Computed values

Q: What does r²SCAN+rVV10 give for a Cl(Te) center in W3MoSe6Te2 [Cm] (sublattice concentration 1/4)?
A: The substitution energy is -0.23 eV.

Task: estimate the SevenNet-l3i5 (machine-learned potential) result for a neutral Sr interstitial in SrPt2Zn3 [P6/mmm] (36-atom cell, from the pure elements).
Answer: E_f 2.33 eV

Q: What does r2SCAN meta-GGA give for the (100) surface plane of hafnium nickel boride HfNi2B2 [I4/mmm] (10.2 Å thin film)?
A: The nearest-neighbor distance averaged over all atoms is 2.041 Å, the distance between the top and bottom atomic planes of the slab is 8.473 Å and the separation of the closest pair of atoms is 1.747 Å.

Q: What does r²SCAN+D3(BJ) give for In substituting for Si in γ-Y2Si2O7 [P21/c] (1 in 8) (remark: doubtful: it includes the strain energy of another functional's geometry)?
A: The substitution energy is 7.93 eV.

Task: estimate the DFT (PBEsol) result for a (100)-oriented film of Nb-W-Mo compound Nb3W4Mo4 (around 14 Å in thickness, indices relative to the ordered structure's axes).
Answer: density of electronic states g(E) within roughly 0.2 eV on either side of the Fermi level 0.607 states/eV per atom

Task: estimate the SevenNet-0 (machine-learned potential) result for SrNa2SeS [C2/m].
Answer: transverse acoustic velocity vT in polycrystalline form 2.390 km/s and Debye temperature derived from elastic moduli 264.7 K

Q: What does r2SCAN meta-GGA give for the Mg-Rh-Cu compound Mg3RhCu2 [P-3m1]?
A: The cell parameter a is 4.387 Å and the c-axis lattice parameter is 5.397 Å.

Task: estimate the r2SCAN meta-GGA result for Sc3RhIn3Sn2 [P-62m].
Answer: formation enthalpy -0.61 eV per atom

Task: estimate the rev-vdW-DF2 result for a 2D sheet of 1T-TiTe2 [P-3m1] (N = 2 layers).
Answer: density of electronic states g(E) within roughly 0.2 eV on either side of the Fermi level 0.485 states/eV per atom

Task: estimate the DFT (PBEsol) result for a Ge(Si) center (4-fold site) in strontium copper zinc silicide Sr2Cu4ZnSi3 [C222] (sublattice concentration 1/9).
Answer: substitution energy -0.09 eV

Task: estimate the HSE06 hybrid DFT result for the (100) surface of Zr2Co2Sn [Cmmm] (7.7 Å film) (remark: doubtful: it includes the strain energy of another functional's geometry).
Answer: surface energy per unit area 1.89 J/m^2

Q: What does MS1 give for a (001)-oriented film of iridium nickel oxide IrNiO4 (approximately 10 Å thick, indexed in the ordered unit cell, with S on the outermost O sites) (remark: doubtful: the cells may be in different spin or electronic states, so their differences needn't come from the stated change)?
A: The density of electronic states g(E) within roughly 0.2 eV on either side of the Fermi level is 0.523 states/eV per atom.

Task: estimate the DFT-LDA result for a 2D sheet of Hf4ZrSe8Te2 [Cm] (number of layers: 1).
Answer: density of electronic states g(E) within roughly 0.2 eV on either side of the Fermi level 0.158 states/eV per atom

Q: What does HISS give for the (010) surface plane of cesium strontium tin selenide Cs2SrSn2Se4 [C2/m] (4.2 Å thin film) (remark: doubtful: the cells may differ in a second way, such as a distortion that only some of them made, so their differences needn't come from the stated change)?
A: The CBM depth below vacuum is 2.87 eV.

Q: What does r²SCAN+rVV10+SOC give for the (100) surface plane of Nb-Ru-Cu compound Nb3Ru4Cu [I4/mmm] (4.4 Å thin film) (remark: doubtful)?
A: The density of electronic states g(E) within roughly 0.2 eV on either side of the Fermi level is 0.688 states/eV per atom.

Q: What does DFT (PBEsol) give for a Bi(Ga) center (site 1 of 3) in Fe-Ga compound FeGa [R-3m] (sublattice concentration 1/13)?
A: The density of electronic states g(E) within roughly 0.4 eV on either side of the Fermi level is 0.791 states/eV per atom, the electron spin polarization in an energy window around EF is -45.83 %, the net μ_spin per cell is 23.2 μ_B and the highest spin magnetic moment among all atomic sites is 2.240 μ_B.

Q: What does PET-OMat-S (machine-learned potential) give for the Ni-Co-Al-Ru compound Ni6Co8AlRu [I4/mmm]?
A: The bulk modulus is 175 GPa.

Q: What does r2SCAN meta-GGA give for a Li(i)^{×} center in InAl2NP2 [I-4m2] (periodic cell with 30 atoms)?
A: The maximum change in position of a host atom is 0.228 Å.

Q: What does r2SCAN meta-GGA give for an Au(Pd) center in strontium palladium antimonide SrPdSb [P6_3/mmc] (sublattice concentration 1/12)?
A: The density of electronic states g(E) within roughly 0.4 eV on either side of the Fermi level is 0.532 states/eV per atom.

Task: estimate the DFT-LDA result for a 2D sheet of 1T-NbTe2 (number of layers: 1).
Answer: electron work function 4.86 eV

Q: What does PET-OMAD-S (machine-learned potential) give for a neutral Pd vacancy (next to 6 Cu and 6 Pd) in Pd7Cu2 [P-31m] (27-atom cell, Pd-rich)?
A: The E_f is 1.44 eV.

Q: What does HSE06 hybrid DFT give for the (100) surface of Pd7InSb2 [I4/mmm] (6.0 Å film) (remark: doubtful: it includes the strain energy of another functional's geometry)?
A: The surface energy per unit area is 1.06 J/m^2.

Task: estimate the r2SCAN meta-GGA result for Zn7Se6Te [Imm2].
Answer: theoretical maximum bandgap in the neighbourhood of the Fermi energy 1.407 eV and theoretical HOMO-LUMO energy gap ΔEHL 1.407 eV

Task: estimate the DFT (PBEsol) result for the (101) surface of MgLa2Cu2 [P4/mbm] (5.2 Å film).
Answer: surface energy per unit area 1.08 J/m^2